DFT results

K2GaInO4 [P2/m] by DFT-r2SCAN => lowest Γ-point phonon frequency excluding acoustic modes (imaginary reported as negative) 108.8 cm-1, average ε_∞ 3.563, orientationally averaged refractive index in the long-wavelength limit 1.888
LaRhP [P63/mmc] by SevenNet-0 (machine-learned potential) => lowest Γ-point phonon frequency excluding acoustic modes (imaginary reported as negative) 41.99 cm-1
4H-SnS2 [P63mc], +1.5% shear deformation between [1-100] and [11-20] by optB88-vdW => lowest Γ-point phonon frequency excluding acoustic modes (imaginary reported as negative) 30.90 cm-1
SrZnAsI [R-3m], lattice parameters set to CaZnAsI values by rVV10 => lowest Γ-point phonon frequency excluding acoustic modes (imaginary reported as negative) 24.44 cm-1
TeO2 [C2], pressurized to 1.5 GPa by DFT-PBEsol => lowest Γ-point phonon frequency excluding acoustic modes (imaginary reported as negative) 114.1 cm-1, direction-averaged lattice contribution to the thermal conductivity at room temperature 2.478 W m-1 K-1, average κ_L at room temperature (isotopically pure) 2.486 W m-1 K-1; vs experiment: TeO2 (paratellurite, P41212) at ambient pressure: thermal conductivity 3 W/(m K) (single crystal)
rock-salt InN [Fm-3m], biaxial ε_∥ = -2.4%, (110) plane by PET-OMAD-S (machine-learned potential) => lowest Γ-point phonon frequency excluding acoustic modes (imaginary reported as negative) 289.6 cm-1
Cd4SnGeO8 [C2/m], biaxial ε_∥ = +1%, (010) plane by DFT-HSE06 => lowest Γ-point phonon frequency excluding acoustic modes (imaginary reported as negative) 61.50 cm-1
RbLuRuH6 [F-43m] by PET-OMAD-S (machine-learned potential) => lowest Γ-point phonon frequency excluding acoustic modes (imaginary reported as negative) -223.8 cm-1
Y2Ni2Al [Immm] by SevenNet-l3i5 (machine-learned potential) => lowest Γ-point phonon frequency excluding acoustic modes (imaginary reported as negative) 106.8 cm-1
ZrCo2P2 [P-3m1] by MACE-MPA-0 (machine-learned potential) => lowest Γ-point phonon frequency excluding acoustic modes (imaginary reported as negative) 147.9 cm-1
Cd2Ag3 [Immm], uniaxial strain ε = -3% along [001] by DFT-PBEsol => lowest Γ-point phonon frequency excluding acoustic modes (imaginary reported as negative) 48.00 cm-1
SrCa2O3 [Immm] by DFT-PBEsol => lowest Γ-point phonon frequency excluding acoustic modes (imaginary reported as negative) -193.1 cm-1, average ε_∞ 3.872, orientationally averaged refractive index in the long-wavelength limit 1.968
Mg2OS [Pmmn], pressurized to 2 GPa by DFT-r2SCAN => lowest Γ-point phonon frequency excluding acoustic modes (imaginary reported as negative) 125.0 cm-1, direction-averaged lattice contribution to the thermal conductivity at room temperature 10.50 W m-1 K-1, average κ_L at room temperature (isotopically pure) 10.88 W m-1 K-1
Sr3AlPO3 [P63/mmc] by DFT-r2SCAN => lowest Γ-point phonon frequency excluding acoustic modes (imaginary reported as negative) -135.2 cm-1, average ε_∞ 4.961, orientationally averaged refractive index in the long-wavelength limit 2.227
Ce2O2S [P-3m1], lattice parameters set to Sm2O2S values by MACE-MPA-0 (machine-learned potential) => lowest Γ-point phonon frequency excluding acoustic modes (imaginary reported as negative) 103.2 cm-1
Hf2GaC [R3m] by DFT-PBEsol => lowest Γ-point phonon frequency excluding acoustic modes (imaginary reported as negative) 101.2 cm-1